First-principles data

RPBE-D3//r2SCAN+rVV10 predicts that SiMe3(NMe2) adsorbed on GaAs(110), with one OH on each top Ga and one H on each top As (coverage 0.74 per nm², intact) (remark: not checked against measurements; the surface is metastable, as it has a lower form; at best metastable, as a reacted form is lower in r2SCAN+rVV10) has a ΔE_ads (negative means binding) of -0.73 eV. r2SCAN+rVV10//rev-vdW-DF2 gives Ti(CH3)Cl3 adsorbed on Al-terminated γ-TiAl(110) precovered with 3.7 CH3CH(CH2)CH3 per nm² (1.37 nm² of surface per periodic cell) (remark: the same calculation in rev-vdW-DF2 missed its lab check on clean surfaces; the layer rearranges into a higher form than its reference, and a lower one may exist; may include a further rebuilding of the surface; the slab's lower magnetic state isn't used) a binding energy to the surface (negative if bound) of -0.58 eV and a ΔE_ads relative to the clean surface (positive = weaker adsorption) of 1.92 eV. rev-vdW-DF2 gives chd adsorbed on Ru(0001) precovered with 1.9 (Cp) per nm² (1.59 nm² cell, chd: 1,3-cyclohexadiene) (remark: this method missed its lab check on clean surfaces) a binding energy to the surface (negative if bound) of -2.06 eV. r2SCAN+rVV10//rev-vdW-DF2 predicts that H₂O(ads) on Ir(211) (1.6 CH3C5H4/nm² preadsorbed) (1.82 nm² of surface per periodic cell) (remark: the same calculation in rev-vdW-DF2 missed its lab check on clean surfaces) has a binding energy to the surface (negative if bound) of -0.79 eV. RPBE-D3//r2SCAN+rVV10 gives WCl₆ adsorbate on a bare m-HfO₂(-111) slab (intact molecule, surface coverage 0.76 nm^-2) (remark: not checked against measurements; at best metastable, as a reacted form is lower in r2SCAN+rVV10; a bond of the surface opens) a ΔE_ads (negative means binding) of -0.94 eV. ωB97M-V//r2SCAN+rVV10 predicts that W(CO)₆ at the mono-H-terminated Si(110) surface, one H per topmost Si (intact molecule, surface coverage 0.80 nm^-2) (remark: not checked against measurements) has a ΔE_ads (negative means binding) of -0.40 eV. r2SCAN+rVV10//rev-vdW-DF2 predicts that NiCp(NO) adsorbed on Ni-terminated δ-Ni2Si(100) (axes b < a < c) precovered with 3.8 Cl per nm² (1.05 nm² of surface per periodic cell) (remark: the same calculation in rev-vdW-DF2 missed its lab check on clean surfaces; the layer rearranges into a higher form than its reference, and a lower one may exist; an adsorbate's ring lies on the surface, and has nearly left its metal) has a binding energy to the surface (negative if bound) of -3.00 eV and a ΔE_ads relative to the clean surface (positive = weaker adsorption) of 0.27 eV. r2SCAN+rVV10 gives SiH2(NHtBu)2 adsorbed on bare TiN(111), ending in Ti (intact molecule, surface coverage 0.68 nm^-2) (remark: this method missed its lab check; the slab's magnetism is unchecked; the slab's magnetism is probably much exaggerated; at best metastable, as a reacted form is lower in r2SCAN+rVV10) a ΔE_ads (negative means binding) of -3.57 eV. optB88-vdW//rev-vdW-DF2 predicts that CH₃CH₂NH₂ on the Co/Si-terminated (110) surface of CoSi₂ (remark: the same calculation in rev-vdW-DF2 missed its lab check) has a binding energy to the surface (negative if bound) of -1.31 eV and a formation energy (gas-phase references: CH₄, NH₃, H₂) of 0.27 eV. optB88-vdW//rev-vdW-DF2 gives SiH₃N(CH₃)₂ on Me-amd-precovered Co/Si-terminated CoSi(100) (3.2 Me-amd/nm²) (1.56 nm² cell, Me-amd: N,N'-dimethylacetamidinate) (remark: the same calculation in rev-vdW-DF2 missed its lab check on clean surfaces; it may split as it lands; the layer has a lower arrangement that the search missed) a binding energy to the surface (negative if bound) of -0.52 eV. RPBE//rev-vdW-DF2 predicts that CH3CHCHC(CH3)O adsorbed on Al-terminated Ni2Al3(10-11) (remark: the same calculation in rev-vdW-DF2 missed its lab check) has a binding energy to the surface (negative if bound) of -2.00 eV and a formation energy (gas-phase references: CH₄, H₂O, H₂) of 3.96 eV. RPBE//rev-vdW-DF2 gives SiH4 adsorbed on Si-terminated PtSi(011) (axes b < a < c) precovered with 5.7 F per nm² (1.58 nm² cell) (remark: the same calculation in rev-vdW-DF2 missed its lab check on clean surfaces; the surface itself rearranges; the layer rearranges into a lower form than its reference; it may split as it lands) a binding energy to the surface (negative if bound) of 0.21 eV and a ΔE_ads relative to the clean surface (positive = weaker adsorption) of 0.09 eV. r2SCAN+rVV10 predicts that trisilylamine adsorbed on hydroxylated bixbyite In2O3(111), with 3.4 bridging OH per nm² (intact molecule, surface coverage 0.56 nm^-2) (remark: not checked against measurements; at best metastable, as a reacted form is lower in r2SCAN+rVV10; a bond of the surface opens) has a ΔE_ads (negative means binding) of -1.50 eV. rev-vdW-DF2//r2SCAN+rVV10 predicts that SiH(NMe2)3 adsorbed on bare MgO(100) (intact molecule, surface coverage 0.71 nm^-2) (remark: not checked against measurements) has a ΔE_ads (negative means binding) of -0.60 eV. rev-vdW-DF2//r2SCAN+rVV10 predicts that XeF₂ on fluorinated rutile SnO₂(110) (4.7 terminal F and 4.7 bridging F per nm²) (intact molecule, surface coverage 0.78 nm^-2) (remark: not checked against measurements; depends on the slab's thickness) has a ΔE_ads (negative means binding) of -0.33 eV. RPBE-D3//r2SCAN+rVV10 predicts that Pt(MeCp)Me3 adsorbed on bare hexagonal La2O3(0001) (coverage 0.83 per nm², intact) (remark: not checked against measurements) has a ΔE_ads (negative means binding) of -0.69 eV. RPBE//rev-vdW-DF2 gives Al(CH₃)₃ on Me-amd-precovered Al/Sc-terminated Al₃Sc(111) (2.5 Me-amd/nm²) (2.03 nm² cell, Me-amd: N,N'-dimethylacetamidinate) (remark: the same calculation in rev-vdW-DF2 missed its lab check on clean surfaces; the layer rearranges into a higher form than its reference, and a lower one may exist) a binding energy to the surface (negative if bound) of 0.40 eV. RPBE//rev-vdW-DF2 predicts that atomic Cl adsorbed on Si-terminated Mo₃Si(110) precovered with 17.7 Si per nm² (1.35 nm² of surface per periodic cell) (remark: the same calculation in rev-vdW-DF2 missed its lab check on clean surfaces; the search may have missed a lower arrangement of the layer) has a binding energy to the surface (negative if bound) of -3.27 eV and a ΔE_ads relative to the clean surface (positive = weaker adsorption) of -0.40 eV. RPBE-D3//r2SCAN+rVV10 gives SiMe4 adsorbed on 4H-SiC(0001), with one H on each top Si atom (coverage 1.02 per nm², intact) (remark: not checked against measurements) a ΔE_ads (negative means binding) of -0.31 eV. optB88-vdW//rev-vdW-DF2 gives adsorbed Al(C₂H₅)₂Br on the Al-terminated ZrAl₃(110) slab in the D0₂₃ structure (remark: the same calculation in rev-vdW-DF2 missed its lab check; some starts fell apart, so it may be short-lived) a binding energy to the surface (negative if bound) of -1.68 eV and a formation energy ΔE_f with respect to solid aluminum and gaseous HBr, CH₄ and H₂ of -0.17 eV. rev-vdW-DF2 predicts that the AlH(CH₃)₂/CoAl(110) adsorption system (Al/Co-terminated, 3.3 PF₃/nm² preadsorbed) (0.91 nm² of surface per periodic cell) (remark: this method missed its lab check on clean surfaces; a pose with a barely broken bond is lower; an adsorbed state may be short-lived; only a state on top of the layer, and a chemisorbed one may have been missed; it may split as it lands) has a binding energy to the surface (negative if bound) of -0.39 eV. RPBE//rev-vdW-DF2 predicts that chd adsorbed on Rh(111) precovered with 1.9 acac per nm² (1.57 nm² cell, acac: acetylacetonate, chd: 1,3-cyclohexadiene) (remark: the same calculation in rev-vdW-DF2 missed its lab check on clean surfaces) has a binding energy to the surface (negative if bound) of -0.03 eV. r2SCAN+rVV10//rev-vdW-DF2 predicts that CH₃CH(CH₃)NH₂ adsorbed on η2-CuAl(001) terminated by Al and Cu (axes b < c < a) (remark: the same calculation in rev-vdW-DF2 missed its lab check) has a binding energy to the surface (negative if bound) of -1.54 eV and a formation energy (gas-phase references: CH₄, NH₃, H₂) of 0.80 eV. optB88-vdW//rev-vdW-DF2 predicts that atomic Cl adsorbed on Ru/Si-terminated CsCl-type RuSi(110) precovered with 6.2 CO per nm² (0.97 nm² cell) (remark: the same calculation in rev-vdW-DF2 missed its lab check on clean surfaces; the surface itself rearranges) has a binding energy to the surface (negative if bound) of -3.11 eV and a ΔE_ads relative to the clean surface (positive = weaker adsorption) of -0.12 eV. RPBE//rev-vdW-DF2 predicts that SiH3N(CH3)2 adsorbed on Ni/Si-terminated NiSi(111) precovered with 1.3 iPr-amd per nm² (1.54 nm² cell, iPr-amd: N,N'-diisopropylacetamidinate) (remark: the same calculation in rev-vdW-DF2 missed its lab check on clean surfaces; an adsorbed state may be short-lived) has a binding energy to the surface (negative if bound) of 1.14 eV. r2SCAN+rVV10//rev-vdW-DF2 predicts that the C₂H₂–TiSi₂(131) adsorption system (Strukturbericht C54 substrate, Si/Ti termination, Miller indices in the a < b < c setting) (remark: the same calculation in rev-vdW-DF2 missed its lab check) has a binding energy to the surface (negative if bound) of -3.11 eV and a formation energy (reference species: CH₄(g), H₂(g)) of 1.80 eV. optB88-vdW//rev-vdW-DF2 predicts that CF₂O on Pt(111) (remark: the same calculation in rev-vdW-DF2 missed its lab check) has a binding energy to the surface (negative if bound) of -0.27 eV and a reaction energy of formation from gaseous H₂O, CH₄, HF and H₂ of 2.41 eV. optB88-vdW//rev-vdW-DF2 gives Ni(acac)2 adsorbed on Al/Ni-terminated NiAl(110) precovered with 1.2 acac per nm² (1.64 nm² cell, acac: acetylacetonate) (remark: the same calculation in rev-vdW-DF2 missed its lab check on clean surfaces) a binding energy to the surface (negative if bound) of -2.41 eV and a ΔE_ads relative to the clean surface (positive = weaker adsorption) of -0.38 eV. r2SCAN+rVV10 gives SiH2(NEt2)2 adsorbed on bare β-Si3N4(0001) (coverage 0.67 per nm², intact) (remark: not checked against measurements; partly dissociated, with a bond stretched by over 18%; the surface is metastable, as it has a lower form; at best metastable, as a reacted form is lower in r2SCAN+rVV10) a ΔE_ads (negative means binding) of -4.69 eV. rev-vdW-DF2 predicts that Al(CH₃)₃ on the Al-terminated (100) surface of RuAl precovered with 5.6 Cl/nm² (1.07 nm² of surface per periodic cell) (remark: this method missed its lab check on clean surfaces; the search may have missed a lower arrangement of the layer) has a binding energy to the surface (negative if bound) of -1.79 eV and a ΔE_ads relative to the clean surface (positive = weaker adsorption) of -0.30 eV. rev-vdW-DF2//r2SCAN+rVV10 predicts that adsorbed MoO₂Cl₂ on fluorinated monoclinic-phase ZrO₂(001) with a bridging F density of 7.5 nm⁻² (intact molecule, surface coverage 0.93 nm^-2) (remark: not checked against measurements) has a ΔE_ads (negative means binding) of -1.64 eV. RPBE//rev-vdW-DF2 predicts that Si₂H₆ on the Si/Ti-terminated (0001) surface of Ti₅Si₃ (remark: the same calculation in rev-vdW-DF2 missed its lab check; the program warned about an electronic state) has a binding energy to the surface (negative if bound) of -1.68 eV and a formation energy (reference species: SiH₄(g), H₂(g)) of -1.56 eV.